| Formula | Symmetry | Case | Functional | Result |
|---|---|---|---|---|
| Fe3Hf4Pt | Pmmm, No. 47 | magnetic ordering: ferromagnetic | r²SCAN | unit cell dimension a 3.203 Å; cell length b 4.537 Å; c 8.953 Å; ρ 13.74 g/cc; average nearest-neighbour interatomic distance 2.715 Å |
| Sc4InSnC2 | P-6m2 | - | PBEsol | c33 184.5 GPa; c44 52.69 GPa; VRH Poisson's ratio 0.236; speed of sound (longitudinal, polycrystalline) 5.901 km/s; S-wave velocity of the polycrystalline material 3.470 km/s; θD^el 437.7 K |